DFT results

Hf2MnPd (Fm-3m, #225) was studied in DFT-LDA, where its enthalpy of formation equals -0.4 eV atom⁻¹.
Within r2SCAN meta-GGA, TiRu2Pt2Al3 (P4mm, #99) is found to have an enthalpy of formation of -1.0 eV atom⁻¹.
Within SCAN, InGaAlN3 (Cm, #8) (remark: doubtful: it includes the strain energy of another functional's geometry) is found to have an enthalpy of formation of -0.8 eV atom⁻¹.
SnGeSeTe (R3m, #160) was studied in DFT-LDA, where its enthalpy of formation equals -0.3 eV atom⁻¹.
Within BLYP, CdPdAu6 (I4/mmm, #139) is found to have an enthalpy of formation of -0.1 eV atom⁻¹.
Within MACE-MPA-0 (machine-learned potential), TiRuPdPt (Pmmm, #47) is found to have an enthalpy of formation of -0.6 eV atom⁻¹.
Within HSE06 hybrid DFT, Au5AgSi (P4/mmm, #123) (remark: doubtful: it includes the strain energy of another functional's geometry) is found to have an enthalpy of formation of 0.0 eV atom⁻¹.
MgLaAg2Al (I-4m2, #119) was studied in vdW-DF3-opt2, where its enthalpy of formation equals -0.3 eV atom⁻¹.
Within vdW-DF2, Zr3C2Si (P63/mmc, #194) is found to have an enthalpy of formation of -0.8 eV atom⁻¹.
Ti4O (Pm-3m, #221) was studied in DFT (PBEsol), where its enthalpy of formation equals -1.2 eV atom⁻¹.
Within PET-OMat-S (machine-learned potential), Mo3AlNi2 (P3m1, #156) is found to have an enthalpy of formation of 0.1 eV atom⁻¹.
Within PET-OMAD-S (machine-learned potential), TiAuAl (Immm, #71) is found to have an enthalpy of formation of -0.5 eV atom⁻¹.
Ti2GeSi2 (Immm, #71) was studied in AM05, where its enthalpy of formation equals -0.6 eV atom⁻¹.
half-Heusler TiPtSn was studied in RPA@r2SCAN, where its enthalpy of formation equals -0.9 eV atom⁻¹.
Within WC, Ca2AuGa (Fm-3m, #225) is found to have an enthalpy of formation of -0.6 eV atom⁻¹.
L12 Fe3Pt (Pm-3m, #221) was studied in RPA@PBEsol (remark: doubtful: it includes the strain energy of another functional's geometry), where its enthalpy of formation equals -0.2 eV atom⁻¹.
Within RPA@r2SCAN, HfAu (P4/nmm, #129) (remark: doubtful: it includes the strain energy of another functional's geometry) is found to have an enthalpy of formation of -0.5 eV atom⁻¹.
Within DFT (PBEsol), Na6Al2AsP3 (Cm) is found to have an enthalpy of formation of -0.5 eV atom⁻¹.
CaMgH2N2 (Pnnm) was studied in PET-OMat-S (machine-learned potential), where its enthalpy of formation equals -0.6 eV atom⁻¹.
BaSr2Ga3Sn3H3 (R3, #146) was studied in r2SCAN meta-GGA, where its enthalpy of formation equals -0.6 eV atom⁻¹.
Zr2ZnGa (P4/mmm, #123) was studied in optB88-vdW (remark: doubtful: it includes the strain energy of another functional's geometry), where its enthalpy of formation equals -0.4 eV atom⁻¹.
NbSO (Pm, #6) was studied in r2SCAN+D3(BJ), where its enthalpy of formation equals -1.8 eV atom⁻¹.
Within PET-MAD-S 1.6 (machine-learned potential), Li2GeSe3 (Imm2, #44) is found to have an enthalpy of formation of -0.9 eV atom⁻¹.
YRhPO (P4/nmm, #129) was studied in DFT (PBEsol), where its enthalpy of formation equals -2.1 eV atom⁻¹.
Within HSE06 hybrid DFT, BaRh2P2 (I4/mmm, #139) is found to have an enthalpy of formation of -1.1 eV atom⁻¹.
copper aluminum oxide (I-42d, #122) was studied in vdW-DF2, where its enthalpy of formation equals -2.3 eV atom⁻¹.
Within RPA@r2SCAN, Y3Sc2GaN6 (P3m1, #156) (remark: doubtful: it includes the strain energy of another functional's geometry) is found to have an enthalpy of formation of -1.6 eV atom⁻¹.
Within DFT-LDA, HfPt2S2Se4 (Cm, #8) (remark: doubtful: it includes the strain energy of another functional's geometry) is found to have an enthalpy of formation of -0.7 eV atom⁻¹.
Within DFT-LDA, YLF (P4/mmm, #123) is found to have an enthalpy of formation of -3.9 eV atom⁻¹.
Within DFT-LDA, Sr2YAgTe4 (P2/m, #10) (remark: doubtful: it includes the strain energy of another functional's geometry) is found to have an enthalpy of formation of -1.2 eV atom⁻¹.
Within DFT-LDA, HfMo3Ga2C2 (P3m1) is found to have an enthalpy of formation of -0.4 eV atom⁻¹.
As measured, YPd (phase not stated) has a formation enthalpy of -190 kJ/mol (298 K, high temperature calorimetry). YPd (Cmcm) was studied in AM05, where its enthalpy of formation equals -0.9 eV atom⁻¹.